crystal & space group & case & theory & remark & result \\
\hline
CaOBr & C2/m, no. 12 & neutral Ca monovacancy, cell size N$_{atoms}$ = 24 & rVV10 & - & net spin moment of the cell 0.000 μB; largest spin moment on one atom 0.233 μB \\
Bi$_{3}$GaAg$_{3}$S$_{8}$ & R$\bar{3}$m, no. 166 & neutral interstitial Ag, cell size N$_{atoms}$ = 30 & DFT-PBEsol & - & density of states within about 0.4 eV of the Fermi level 0.206 states/eV per atom \\
Sc$_{6}$As$_{2}$PSb$_{3}$ & C2/m, no. 12 & - & DFT-HSE06 & - & density of states within about 0.4 eV of the Fermi level 0.135 states/eV per atom; highest zone-centre vibration of the computed cell 282.9 cm⁻¹ \\
LaZnSi & I41md & - & DFT-HSE06 & - & theoretical band gap 0.0 eV \\
Ti4VIr3 & I4/mmm & (100) surface, 10.8 Å film & DFT-r2SCAN & - & mean distance to the nearest neighbour 2.605 Å; distance between the film's outermost nuclei 8.963 Å; shortest distance between two atoms 2.506 Å \\
SbP$_{5}$ & P2$_{1}$/m, no. 11 & (001)-oriented surface, slab thickness = 16.3 Å & rVV10 & - & density of states within about 0.2 eV of the Fermi level 0.071 states/eV per atom \\
BiO$_{2}$ & C2/c, no. 15 & (110)-oriented surface, slab thickness = 5.9 Å & DFT-r2SCAN & - & surface energy 1.1 J/m2 \\
PtHg & - & (110) film, about 8 Å thick & DFT-r2SCAN & - & density of states within about 0.2 eV of the Fermi level 0.321 states/eV per atom \\
Sn$_{2}$Ir$_{2}$Ca & P4/nmm, no. 129 & - & DFT-PBEsol & - & lowest optical phonon at the zone centre (negative if imaginary) 31.57 cm⁻¹ \\
Au$_{5}$Sc & P$\bar{6}$2m, no. 189 & (10$\bar{1}$0)-oriented surface, slab thickness = 8.6 Å & DFT-PBEsol & - & surface energy 1.2 J/m2 \\
Al$_{3}$Pt$_{4}$ScLa$_{2}$ & P$\bar{4}$m2, no. 115 & neutral Sc on the Pt site (site 1 of 3), 30-atom cell, μ$_{i}$ = μ$_{i}$(pure element) & DFT-r2SCAN & - & formation energy 2.1 eV \\
YbNi4As2 & P42/mnm & (001) surface, 9.2 Å film & DFT-PBEsol & - & work function 4.3 eV \\
Zn$_{6}$BeS$_{4}$Te$_{3}$ & Cm, no. 8 & neutral interstitial Be, cell size N$_{atoms}$ = 28 & PBE0-1/3 & - & theoretical widest gap near the Fermi level 2.670 eV; theoretical gap between filled and empty levels 2.670 eV \\
CoIr$_{2}$Ru & P4/mmm, no. 123 & (110)-oriented surface, slab thickness = 7.5 Å & DFT-r2SCAN & doubtful & work function 5.1 eV \\
NaRuBi2O6 & R3 & - & MS0 & - & density of states within about 0.4 eV of the Fermi level 0.466 states/eV per atom \\
CaNi4Sb2 & P42/mnm & (100) surface, 11.3 Å film & DFT-PBEsol & - & work function 3.8 eV \\